DFT results

r2SCAN, with a core hole run on tin sesquioxide in R-3, no. 148 finished: site-averaged oxygen 1s XPS binding energy calculated with a core hole = 529.54 eV, maximum O 1s BE difference between sites = 0.00 eV
r2SCAN, with a core hole run on tristrontium aluminate in I4/mmm, no. 139, element: O finished: site-averaged oxygen 1s XPS binding energy calculated with a core hole = 528.92 eV, maximum O 1s BE difference between sites = 0.14 eV